Compound, Space group, Case, Method, Remark, Result
CuInO3SSr2, "P4/nmm, No. 129", -, SG4, -, direction-averaged hole mass mh (harmonic mean) 0.919 m0; median ħω of optical transitions 6.105 eV
C2H6Cl5TaTe, "Cmc2_1, No. 36", -, DFT-LDA, -, direction-averaged hole mass mh (harmonic mean) 1.704 m0
C22H15Br2O6P, "P1, No. 1", -, PBEsol+D3(BJ), doubtful, direction-averaged hole mass mh (harmonic mean) 4.103 m0
Ca2Sb2SeSr2, "I4/mmm, No. 139", -, BEEF-vdW, -, direction-averaged hole mass mh (harmonic mean) 0.324 m0
Ag3KS2Se2Zr, "Cmm2, No. 35", (001)-plane biaxial strain: +1%, r2SCAN meta-GGA, -, direction-averaged hole mass mh (harmonic mean) 1.054 m0; elastic strain energy 0.971 meV/atom; average in-plane stress (σxx + σyy)/2 (tensile > 0) 0.585 GPa
AsInKLi, "R3m, No. 160", -, DFT-LDA, -, direction-averaged hole mass mh (harmonic mean) 0.442 m0
AlH6Lu, "R-3m, No. 166", at p = 4 GPa, DFT (PBEsol), doubtful, direction-averaged hole mass mh (harmonic mean) 0.358 m0
GaIrMgTi, "F-43m, No. 216", -, DFT (PBEsol), -, direction-averaged hole mass mh (harmonic mean) 0.708 m0